r2SCAN meta-GGA gives P2SiZr in No. 1 a N(E) within ~0.4 eV of E_F of 0.075 states/eV per atom.

DFT (PBEsol) predicts that a neutral missing Si atom (VSi) in BCo6Si2 in No. 189 (27 atoms per supercell) has a N(E) within ~0.4 eV of E_F of 1.103 states/eV per atom, a spin polarisation in the vicinity of the Fermi level of -45.82 %, a M_tot per cell of 15.81 μ_B and a largest local magnetic moment (spin contribution) of 1.128 μ_B.

HISS predicts that a neutral Ru-on-Si antisite (RuSi) (site 1 of 2) in CoNi2RuSi8 in No. 139 (24 atoms per supercell) has a N(E) within ~0.4 eV of E_F of 0.198 states/eV per atom.

DFT (PBEsol) predicts that Fe substituting for Co in Ti2CoIn in P-1 (1 in 6) (remark: doubtful: the average over energy may be far from the value at the Fermi level itself, and can even change the other way) has a N(E) within ~0.4 eV of E_F of 0.886 states/eV per atom.

DFT (PBEsol) predicts that Si-site Al (AlSi) (next to 3 Co and 6 Zr) in CoSiZr in No. 11 (1/12 substitution) (remark: doubtful: the average over energy may be far from the value at the Fermi level itself, and can even change the other way) has a N(E) within ~0.4 eV of E_F of 0.734 states/eV per atom.

r2SCAN meta-GGA predicts that MnPd5Ni6 in Pmm2 has a N(E) within ~0.4 eV of E_F of 1.050 states/eV per atom, a spin polarisation in the vicinity of the Fermi level of -63.67 % and a largest local magnetic moment (spin contribution) of 3.687 μ_B.

HSE06 hybrid DFT predicts that a neutral Al vacancy (next to 6 Al, 3 Mo and 3 Nb) in Nb2MoAlC2 in P3m1 (48-atom cell) has a N(E) within ~0.4 eV of E_F of 0.309 states/eV per atom.

DFT (PBEsol) predicts that O-site H (HO) (6-fold site) in T′-CuLa2O4 in No. 139 (1/20 substitution) has a N(E) within ~0.4 eV of E_F of 0.117 states/eV per atom.

rev-vdW-DF2 gives Mg4Pt2Y in No. 136 a N(E) within ~0.4 eV of E_F of 0.502 states/eV per atom.

r2SCAN+SOC gives Co substituting for Pd in Ti6PdSb in Pm-3 (1 in 4) (remark: doubtful: the average over energy may be far from the value at the Fermi level itself, and can even change the other way) a N(E) within ~0.4 eV of E_F of 1.083 states/eV per atom.

HSE06+D3(BJ) gives a neutral Se-on-Sn antisite (SeSn) (site 2 of 2) in Se8Sn3Ta in No. 164 (36 atoms per supercell) a N(E) within ~0.4 eV of E_F of 0.165 states/eV per atom.

r2SCAN+D3(BJ)-ATM predicts that La5PSe4 in I4/mmm has a N(E) within ~0.4 eV of E_F of 0.512 states/eV per atom.

r2SCAN+rVV10 predicts that ordered Hf0.75Zr0.25Co in No. 166 has a N(E) within ~0.4 eV of E_F of 0.468 states/eV per atom, a spin polarisation in the vicinity of the Fermi level of 63.78 % and a largest local magnetic moment (spin contribution) of 1.443 μ_B.

BEEF-vdW gives SnGe5 in C2221 a N(E) within ~0.4 eV of E_F of 0.051 states/eV per atom.

MS-B86bl predicts that ordered LaAs0.5Sb0.5 in No. 166 (remark: doubtful: the average over energy may be far from the value at the Fermi level itself, and can even change the other way) has a N(E) within ~0.4 eV of E_F of 0.167 states/eV per atom.

r2SCAN+SOC gives SbSc5Te4 in No. 87 a N(E) within ~0.4 eV of E_F of 0.699 states/eV per atom.

HSE06 hybrid DFT predicts that Zr-site Hf (HfZr) (site 1 of 2) in C4NbZr3 in No. 65 (1/12 substitution) has a N(E) within ~0.4 eV of E_F of 0.188 states/eV per atom.

DFT (PBEsol) gives Cd substituting for Zn (site 1 of 3) in YbZn11 in I41/amd (1 in 22) (remark: doubtful: the average over energy may be far from the value at the Fermi level itself, and can even change the other way) a N(E) within ~0.4 eV of E_F of 0.987 states/eV per atom.

HSE06 hybrid DFT gives a neutral missing La atom (VLa) in La2Ni9Si in No. 65 (36 atoms per supercell) a N(E) within ~0.4 eV of E_F of 0.537 states/eV per atom.

HSE06 hybrid DFT predicts that B4Ta3W3 in No. 8 has a N(E) within ~0.4 eV of E_F of 0.259 states/eV per atom.

DFT (PBEsol) gives a neutral As vacancy (4-fold site) in BaPt2As2 in I4/mmm (30-atom cell) a N(E) within ~0.4 eV of E_F of 0.456 states/eV per atom.

HSE12s gives P2W in No. 36 a N(E) within ~0.4 eV of E_F of 0.135 states/eV per atom.

HSE06 hybrid DFT predicts that B2 W0.5Mo0.5 has a N(E) within ~0.4 eV of E_F of 0.361 states/eV per atom.

DFT-LDA gives Cl-site S (SCl) (site 2 of 3) in Cl5InLa4 in No. 2 (1/20 substitution) a N(E) within ~0.4 eV of E_F of 0.444 states/eV per atom.